r2SCAN+rVV10 gives polar orthorhombic (Pca21) HfO2 with Al on 6.25% of the cation sites and Mo on 3.12% of the cation sites (stress-free, one quasi-random Hf29Al2MoO64 cell, uniform polarization reversal with oxygen crossing the cation planes, through Pbcm) (remark: not checked against measurements) a polarization switching barrier of 159.7 meV per formula unit, a ΔE(reversed − initial), same dopant site occupancy of 10.6 meV per formula unit and a switched charge density along c divided by two (P_s) of 76.9 μC/cm2. r2SCAN+rVV10 gives Gd-doped wurtzite GaN with Gd on 33.3% of cation sites ((0001) film at -2% biaxial strain, one quasi-random Ga32Gd16N48 cell, uniform polarization reversal through the layered hexagonal structure) (remark: not checked against measurements) a polarization switching barrier of 412.3 meV per formula unit and a ΔE(reversed − initial), same dopant site occupancy of 3.3 meV per formula unit. HSE06 on r2SCAN+rVV10 geometries gives polar orthorhombic (Pca21) HfO2 with Sn on 6.25% of the cation sites ((111) film at -2% biaxial strain, one quasi-random Hf30Sn2O64 cell, lowest unconstrained path found for polarization reversal in 32 formula units) (remark: not checked against measurements) a polarization switching barrier of 27.4 meV per formula unit. HSE06 on r2SCAN+rVV10 geometries predicts that wurtzite AlN co-doped with Li (4.17% of cation sites) and P (4.17% of cation sites) (stress-free, one quasi-random Al44Li2P2N48 cell, lowest unconstrained path found for polarization reversal in 48 formula units) (remark: not checked against measurements) has a polarization switching barrier of 84.4 meV per formula unit. r2SCAN+rVV10 gives polar orthorhombic (Pca21) HfO2 with Al on 3.12% of the cation sites and H on 1.56% of the anion sites (stress-free, one quasi-random Hf31AlO63H cell, uniform polarization reversal with oxygen crossing the cation planes, through Pbcm) (remark: not checked against measurements) a polarization switching barrier of 164.1 meV per formula unit, a ΔE(reversed − initial), same dopant site occupancy of 18.3 meV per formula unit and a switched charge density along c divided by two (P_s) of 70.6 μC/cm2. r2SCAN+rVV10 gives Pca2₁ ZrO₂ with Sr on 3.12% and Nb on 6.25% of the cation sites (stress-free, one quasi-random Zr29Nb2SrO64 cell, uniform polarization reversal with oxygen crossing the cation planes, through Pbcm) (remark: not checked against measurements) a polarization switching barrier of 121.3 meV per formula unit, a ΔE(reversed − initial), same dopant site occupancy of -0.7 meV per formula unit and a switched charge density along c divided by two (P_s) of 66.2 μC/cm2. LDA predicts that wurtzite GaN co-doped with Zn (25% of cation sites) and Sn (25% of cation sites) (stress-free, one quasi-random Ga24Zn12Sn12N48 cell, uniform polarization reversal through the layered hexagonal structure) (remark: not checked against measurements) has a polarization switching barrier of 349.0 meV per formula unit and a ΔE(reversed − initial), same dopant site occupancy of 1.1 meV per formula unit. r²SCAN gives wurtzite AlN co-doped with Li (8.33% of cation sites) and Si (16.7% of cation sites) (stress-free, one quasi-random Al36Si8Li4N48 cell, uniform polarization reversal through the layered hexagonal structure) (remark: not checked against measurements) a polarization switching barrier of 268.7 meV per formula unit, a ΔE(reversed − initial), same dopant site occupancy of -2.9 meV per formula unit and a switched charge density along c divided by two (P_s) of 139.3 μC/cm2. GGA-PBEsol gives polar orthorhombic (Pca21) HfO2 with Sr on 3.12% of the cation sites, compensating vacancies on 1.56% of the O sites and uncompensated vacancies on 3.12% of the O sites (stress-free, one quasi-random Hf31SrO61 cell, uniform polarization reversal through the tetragonal structure) (remark: not checked against measurements) a polarization switching barrier of 64.9 meV per formula unit, a ΔE(reversed − initial), same dopant site occupancy of 38.2 meV per formula unit and a switched charge density along c divided by two (P_s) of 49.1 μC/cm2.